Simulation summary

PBEsol gives PtNi3Ge2Si2 (Pm) a formation energy of -0.51 eV atom⁻¹.
PET-OMat-S (machine-learned potential) gives B6PSb5 (P3m1) a formation energy of 0.33 eV atom⁻¹.
rSCAN gives ordered Ta0.5Nb0.5C (P-6) (remark: doubtful: it includes the strain energy of another functional's geometry) a formation energy of -0.19 eV atom⁻¹.
MACE-MPA-0 (machine-learned potential) gives Zr5C2As3 (R-3m) a formation energy of -0.93 eV atom⁻¹.
PET-OMat-S (machine-learned potential) gives Ru2CoNiAl4 (R-3m) a formation energy of -0.67 eV atom⁻¹.
LDA predicts that a freestanding sheet of ZrVSb2Cl2 has a formation energy of -0.78 eV atom⁻¹.
SevenNet-l3i5 (machine-learned potential) predicts that Cd4HfSnO8 (P2/m) has a formation energy of -1.70 eV atom⁻¹.
r2SCAN+rVV10 gives CrReS6 (P4/m) a formation energy of -0.25 eV atom⁻¹.
r2SCAN gives MgCdZnTe3 (P3m1) a formation energy of -0.71 eV atom⁻¹.
AM05 predicts that Ge4C (C2/m) (remark: doubtful: it includes the strain energy of another functional's geometry) has a formation energy of 0.39 eV atom⁻¹.
SevenNet-l3i5 (machine-learned potential) predicts that ordered TaSi1.5Ge0.5C2 (P3m1) (remark: doubtful: it includes the strain energy of another functional's geometry) has a formation energy of -0.04 eV atom⁻¹.
rev-vdW-DF2 predicts that Sn2CGe (P-4m2) (remark: doubtful: it includes the strain energy of another functional's geometry) has a formation energy of 0.62 eV atom⁻¹.
PBEsol gives AgAuIn2O4 (P-6m2) a formation energy of -1.04 eV atom⁻¹.
r2SCAN+rVV10 predicts that SnTi2CGe2 (P3m1) (remark: doubtful: it includes the strain energy of another functional's geometry) has a formation energy of 0.20 eV atom⁻¹.
r2SCAN predicts that CdSc2S4 (Ama2) (remark: doubtful: it includes the strain energy of another functional's geometry) has a formation energy of -1.59 eV atom⁻¹.
PBE predicts that LiZn (Pm-3m) has a formation energy of -0.16 eV atom⁻¹.
LDA predicts that ordered VPtS0.5Se3.5 (P3m1) (remark: doubtful: it includes the strain energy of another functional's geometry) has a formation energy of -0.50 eV atom⁻¹.
LDA gives NbWS3Se (P3m1) (remark: doubtful: it includes the strain energy of another functional's geometry) a formation energy of -1.08 eV atom⁻¹.
optB88-vdW gives Zr3CN2 (C2/m) (C2/m order with 50% unlike pairs) a formation energy of -1.74 eV atom⁻¹.
PBEsol predicts that RbAgCl2 (P-3m1) has a formation energy of -1.15 eV atom⁻¹.
PBE predicts that In6AlSb5As2 (R3m) (remark: doubtful: it includes the strain energy of another functional's geometry) has a formation energy of -0.14 eV atom⁻¹.
PBEsol gives BeMnN2 (P6_3/mmc) a formation energy of -0.48 eV atom⁻¹.
LDA predicts that LiCo6P4 (P-6m2) (remark: doubtful: it includes the strain energy of another functional's geometry) has a formation energy of -0.78 eV atom⁻¹.
PBE gives Hf4CrSi (P4/mcc) a formation energy of -0.27 eV atom⁻¹.
LAK predicts that CuHg3 (Fm-3m) has a formation energy of 0.47 eV atom⁻¹.
LDA predicts that ordered MgSe0.5Te0.5 (R3m) has a formation energy of -1.03 eV atom⁻¹.
rev-vdW-DF2 predicts that InAu2Sb3 (P3m1) (remark: doubtful: it includes the strain energy of another functional's geometry) has a formation energy of 0.14 eV atom⁻¹.
r2SCAN gives Ag3Sn4 (Amm2) a formation energy of 0.17 eV atom⁻¹.
PBEsol gives AuCu2Sn3 (P-3m1) a formation energy of -0.14 eV atom⁻¹.
PBEsol predicts that VNbC2 (Fd-3m) has a formation energy of -0.54 eV atom⁻¹.
PBE gives TaNbP2 (P-6m2) (remark: doubtful: it includes the strain energy of another functional's geometry) a formation energy of -1.00 eV atom⁻¹.
r2SCAN predicts that BaAl2ZrO6 (R32) (remark: doubtful: it includes the strain energy of another functional's geometry) has a formation energy of -3.18 eV atom⁻¹.